First-principles data

compound & system & functional & remark & change in spin moment of the ferromagnetic slab upon adsorption [μB per molecule] \\
\hline
bare Ni(111) & ordered monolayer of the carboxylic acid C9H18O2 (R-COOH → RCOO* + ½ H2, R = octyl), 4.81 molecules per nm², 1 per cell & rev-vdW-DF2 & not checked against measurements; uncertain by about 0.2 μB & 0.2 \\